{"formula": "Ag3Sn", "sg": "#194", "case": "+1.6% biaxial strain in the (10-10) plane, other dimensions held", "xc": "PET-OMat-S (machine-learned potential)", "E_strained − E_unstrained [meV/atom]": 4.642, "half-trace of the in-plane stress tensor (compression negative) [GPa]": 2.247}
{"formula": "Mo2Cu3Ni3", "sg": "P-6m2", "case": "+1.2% shear strain between [0001] and [11-20]", "xc": "EAM (force field)", "remark": "doubtful: the cells may differ in a second way, such as a distortion that only some of them made, so their differences needn't come from the stated change", "E_strained − E_unstrained [meV/atom]": -5.377, "shear stress [GPa]": -0.249}
{"formula": "K2Li2SrP2", "sg": "R-3m", "case": "-2% biaxial strain in the (0001) plane", "xc": "PET-MAD-S 1.6 (machine-learned potential)", "E_strained − E_unstrained [meV/atom]": 4.595, "half-trace of the in-plane stress tensor (compression negative) [GPa]": -1.179}
{"formula": "CoPt7", "sg": "#139", "case": "+1.6% biaxial strain in the (001) plane, other dimensions held", "xc": "EAM (force field)", "E_strained − E_unstrained [meV/atom]": 13.71, "half-trace of the in-plane stress tensor (compression negative) [GPa]": 9.059}
{"formula": "orthorhombic tridymite (SiO2)", "sg": "#20", "case": "+5.4% shear strain between [001] and [100]", "xc": "non-SCC DFTB (tight binding)", "E_strained − E_unstrained [meV/atom]": 3.467, "shear stress [GPa]": 1.470}
{"formula": "Mg6RhPt5", "sg": "#65", "case": "-1.5% uniaxial strain along [010]", "xc": "PET-MAD-S 1.6 (machine-learned potential)", "E_strained − E_unstrained [meV/atom]": 0.621, "σ (uniaxial, tension positive) [GPa]": -0.976}
{"formula": "Mn2CoAl3", "sg": "#123", "case": "+3% biaxial strain in the (001) plane", "xc": "LDA", "E_strained − E_unstrained [meV/atom]": 14.38, "half-trace of the in-plane stress tensor (compression negative) [GPa]": 5.665}
{"formula": "Sr4Cr3O10", "sg": "#139", "case": "-1.6% biaxial strain in the (001) plane", "xc": "CHGNet 0.3.0 (machine-learned potential)", "remark": "not the ground state", "E_strained − E_unstrained [meV/atom]": 1.450, "half-trace of the in-plane stress tensor (compression negative) [GPa]": -0.971}
{"formula": "RaSr2PdO5", "sg": "#71", "case": "-1.6% uniaxial strain along [010]", "xc": "PET-MAD-S 1.6 (machine-learned potential)", "E_strained − E_unstrained [meV/atom]": 1.874, "σ (uniaxial, tension positive) [GPa]": -2.431}
{"formula": "InAl5P2As4", "sg": "#156", "case": "-0.5% biaxial strain in the (0001) plane", "xc": "SevenNet-0 (machine-learned potential)", "E_strained − E_unstrained [meV/atom]": 0.515, "half-trace of the in-plane stress tensor (compression negative) [GPa]": -0.703}
{"formula": "LaY2ScP4", "sg": "Imma", "case": "-0.75% biaxial strain in the (001) plane", "xc": "PBEsol", "E_strained − E_unstrained [meV/atom]": 1.433, "half-trace of the in-plane stress tensor (compression negative) [GPa]": -1.334}
{"formula": "LaCuGa3", "sg": "#107", "case": "-1% uniaxial strain along [110]", "xc": "MACE-MPA-0 (machine-learned potential)", "E_strained − E_unstrained [meV/atom]": 0.539, "σ (uniaxial, tension positive) [GPa]": -0.886}
{"formula": "BaNiGa2", "sg": "#63", "case": "+3.38% shear strain between [001] and [010]", "xc": "PET-OMat-S (machine-learned potential)", "E_strained − E_unstrained [meV/atom]": 1.120, "shear stress [GPa]": 0.541}
{"formula": "Ag3Pd3InSb", "sg": "Imm2", "case": "+2.4% biaxial strain in the (010) plane, other dimensions held", "xc": "PET-OMat-S (machine-learned potential)", "E_strained − E_unstrained [meV/atom]": 13.02, "half-trace of the in-plane stress tensor (compression negative) [GPa]": 4.495}
{"formula": "cubic Hf3N4", "sg": "I-43d", "case": "-1.5% biaxial strain in the (110) plane", "xc": "rMS-RPBEl", "E_strained − E_unstrained [meV/atom]": 7.325, "half-trace of the in-plane stress tensor (compression negative) [GPa]": -7.131}
{"formula": "In2HfSiO7", "sg": "#8", "case": "+1.6% uniaxial strain along [001]", "xc": "r2SCAN", "E_strained − E_unstrained [meV/atom]": 1.072, "σ (uniaxial, tension positive) [GPa]": 1.753}
{"formula": "Y2Co4Si3P", "sg": "#99", "case": "+2% uniaxial strain along [110]", "xc": "PET-OMat-S (machine-learned potential)", "E_strained − E_unstrained [meV/atom]": 3.626, "σ (uniaxial, tension positive) [GPa]": 3.841}
{"formula": "Fe3Co4Ni5", "sg": "#25", "case": "+1.5% biaxial strain in the (001) plane", "xc": "PET-OMat-S (machine-learned potential)", "E_strained − E_unstrained [meV/atom]": 2.925, "half-trace of the in-plane stress tensor (compression negative) [GPa]": 2.757}
{"formula": "Bi2Sb4SeTe8", "sg": "#8", "case": "+3.6% biaxial strain in the (001) plane, other dimensions held", "xc": "r2SCAN+D3(BJ)", "E_strained − E_unstrained [meV/atom]": 22.67, "half-trace of the in-plane stress tensor (compression negative) [GPa]": 2.842}
{"formula": "BN", "sg": "F-43m", "case": "+2% biaxial strain in the (111) plane", "xc": "GFN1-xTB (tight binding)", "E_strained − E_unstrained [meV/atom]": 14.63, "half-trace of the in-plane stress tensor (compression negative) [GPa]": 19.11}
{"formula": "ordered Hf0.75Zr0.25Sb0.5As0.5", "sg": "#164", "case": "+3% biaxial strain in the (10-10) plane", "xc": "r2SCAN", "E_strained − E_unstrained [meV/atom]": 22.56, "half-trace of the in-plane stress tensor (compression negative) [GPa]": 5.554}
{"formula": "ordered Mg0.5Zn0.5Sc2Se4", "sg": "#216", "case": "+1% biaxial strain in the (001) plane", "xc": "PBEsol", "E_strained − E_unstrained [meV/atom]": 0.900, "half-trace of the in-plane stress tensor (compression negative) [GPa]": 0.625}
{"formula": "Ba2Si3O8", "sg": "#4", "case": "-0.75% biaxial strain in the (001) plane", "xc": "PET-OMAD-S (machine-learned potential)", "E_strained − E_unstrained [meV/atom]": 0.539, "half-trace of the in-plane stress tensor (compression negative) [GPa]": -0.744}
{"formula": "antiperovskite Ba3SnO", "sg": "#221", "case": "+3.6% biaxial strain in the (110) plane", "xc": "r2SCAN", "E_strained − E_unstrained [meV/atom]": 20.97, "half-trace of the in-plane stress tensor (compression negative) [GPa]": 2.762}